Crystal & Space group & Case & Functional & e²qQ/h of ⁷³Ge [MHz] & Spin density integrated over the atom's Voronoi cell [electrons] \\
\hline
rutile GeO2 & P42/mnm & Al on Ge's site next to Ga on Ge's site, charge -1, spin 1/2, about Cs symmetry, nucleus: Ge with 6 O at 1.83 to 1.95 Å, 1.95 Å from the atom with the most spin & DD-PBE0 on HSE06 geometries & 22.9 & -0.008 \\